Calculated properties

1. Sc₂Te [C2/m, monoclinic], (100) face, 22.5 Å film: DFT-HSE06 vacuum work function 3.7 eV
2. Bi₂O₆S [C2/c, monoclinic], substitutional H impurity at the O site (H_O) (site 1 of 3), 2.78% H: DFT-r2SCAN lattice constant a 14.39 Å, b 4.229 Å, lattice parameter c 8.168 Å, mean separation between the doped site and its nearest neighbour (NN) 1.357 Å, volumetric strain based on volume per atom 1.166 %
3. EuGa2Al2 [I4/mmm], neutral Ga-on-Al antisite, 25-atom cell, from the pure elements: DFT-r2SCAN (remark: doubtful: it includes the strain energy of another functional's geometry) energy of formation 0.0 eV
4. LaMoO₄ [C2/c, monoclinic]: DFT-r2SCAN electronic density of states near the Fermi level (within about 0.4 eV) 0.206 states/eV per atom, electron spin polarization in an energy window around EF 97.06 %, max. atomic spin moment ms 0.542 Bohr magnetons
5. GeNi₃Si [P6̄m2, hexagonal], (112̄0) face, 11.4 Å film: mBEEF (remark: doubtful: it includes the strain energy of another functional's geometry) surface energy per unit area 1.7 J/m^2
6. Al₈Pd₇Si [Fd3̄m, cubic], far pair: DFT-PBEsol (remark: doubtful) defect pairing energy (negative when pairing is favourable) 0.441 eV
7. Mn2CoAl2B2 [Cmmm]: PET-OMat-S (machine-learned potential) atomic volume 10 Å³ per atom
8. In3Al2P5 [Cm], (010) surface, 8.1 Å film: DFT-PBEsol conduction band minimum below the vacuum level 4.1 eV
9. Co₂Ge₃RhSc₃ [Amm2, orthorhombic], (010) face, 22.1 Å film: r2SCAN+rVV10 surface energy per unit area 2.4 J/m^2
10. CaSr₂Zn₉ [C2/m, monoclinic]: DFT-PBEsol (remark: doubtful: it relaxed to a cell whose proportions differ from the given one's by over 8%) electronic density of states near the Fermi level (within about 0.4 eV) 0.465 states/eV per atom, Hill-averaged shear modulus GH 23.35 GPa, E_Hill 61.24 GPa, elastic stiffness coefficient c11 81.05 GPa, elastic stiffness coefficient c12 40.95 GPa, elastic stiffness coefficient c13 34.57 GPa
11. AuCaPd [C2/m, monoclinic]: optB88-vdW electronic density of states near the Fermi level (within about 0.4 eV) 0.369 states/eV per atom
12. AuIn₃Zr₄ [P4/mmm, tetragonal], neutral In vacancy defect (Vac_In) (site 1 of 2), 32-atom cell, from the pure elements: DFT-r2SCAN energy of formation 2.6 eV
13. ordered Hf₀.₅Zr₀.₅TaSe₄ [Cm, monoclinic], substitutional vanadium impurity at the Ta site (site 2 of 2), 1 in 4: SevenNet-l3i5 (machine-learned potential) (remark: doubtful: it includes the strain energy of another functional's geometry) substitution energy E_sub 0.3 eV
14. Se₅Sr₄Y [I4/m, tetragonal], neutral Se vacancy defect (Vac_Se) (next to 4 Sr and 2 Y), 30-atom cell, from the pure elements: mBEEF (remark: doubtful: it includes the strain energy of another functional's geometry) energy of formation 4.7 eV
15. ordered Hf₀.₇₅Ti₀.₂₅SeTe [P3m1, trigonal]: rev-vdW-DF2 electronic density of states near the Fermi level (within about 0.4 eV) 0.342 states/eV per atom
16. CdO₃SnZn [P2₁/m, monoclinic]: DFT-r2SCAN atomic volume 14 Å³ per atom
17. SrHI, S substituting for I in a sheet, 1 in 8: DFT-PBEsol net spin magnetization integrated over the cell 1 Bohr magnetons
18. Be17Hf2 [R-3m]: WC electronic density of states near the Fermi level (within about 0.4 eV) 0.153 states/eV per atom
19. α-HGaO2 [Pnma]: DFT-HSE06 computed smallest direct gap 5.471 eV [expt.: HGaO2 (α, Pnma): optical gap 5.27 eV (direct allowed transition, sol-gel dip-coated film on quartz, UV-VIS absorption)]
20. Bi₂O₆U [P3̄m1, trigonal]: MACE-MPA-0 (machine-learned potential) formation enthalpy -2.2 eV atom⁻¹
21. rhodium trifluoride [Fd3̄m, cubic], substitutional O impurity at the F site (O_F), 8.33% O: DFT-HSE06 computed widest gap in the density of states around EF 2.454 eV, computed energy gap between occupied and unoccupied states 2.454 eV, net spin magnetization integrated over the cell 1 Bohr magnetons, max. atomic spin moment ms 0.557 Bohr magnetons
22. CoAgAl2 [P-3m1], Sn substituting for Al, 1 in 18: DFT-r2SCAN electronic density of states near the Fermi level (within about 0.4 eV) 0.342 states/eV per atom, electron spin polarization in an energy window around EF -25.27 %, net spin magnetization integrated over the cell 10.1 Bohr magnetons, max. atomic spin moment ms 1.308 Bohr magnetons
23. Cu₇Rh₃ [C2/m, monoclinic]: BEEF-vdW electronic density of states near the Fermi level (within about 0.2 eV) 0.915 states/eV per atom
24. Al₆As₇B [R3m, rhombohedral], substitutional Be impurity at the B site (Be_B), 1 in 4: DFT-r2SCAN computed widest gap in the density of states around EF 0.809 eV, computed energy gap between occupied and unoccupied states 0.000 eV